Calculated properties

the Rh(hfac)(CO)₂/H₂O thermal ALD process for Rh on Rh(211) (doses: 10 Pa for 2 s then 100 Pa for 10 s, with 5 s purges, hfac: hexafluoroacetylacetonate) was studied in a mean-field microkinetic model on rev-vdW-DF2 (worse than guessing on published processes) (remark: this model missed its lab check; every site acts as a step edge in the model; the precursor already loosens a ligand as it lands; the model has no sink for the precursor's carbon, so any that stays limits growth; self-limited growth), where its net Rh GPC at 200 °C equals 3.6 atoms/nm², its net Rh GPC at 300 °C equals 2.7 atoms/nm² and its net Rh GPC at 400 °C equals 2.4 atoms/nm².
thermal RhSi ALD (first pulse: [RhCl(CO)₂]2, second pulse: SiH₃CH₃, substrate: Si-terminated RhSi(011), prototype: MnP, axes: b < a < c) (doses: 10 Pa for 2 s then 100 Pa for 10 s, with 5 s purges) was studied in a mean-field microkinetic model on r2SCAN+rVV10//rev-vdW-DF2 (worse than guessing on published processes) (remark: this model missed its lab check; growth from the precursor alone may be false; the model has no sink for the precursor's carbon, so any that stays limits growth; some by-products' volatility is assumed; saturation is unsure, as dense layers rebuild the surface; self-limited growth; the amount may depend on the film's assumed reach; the deposit may be partly another silicide or the metal), where its net Rh GPC at 300 °C equals 24 atoms/nm² and its net Si GPC at 300 °C equals 32 atoms/nm².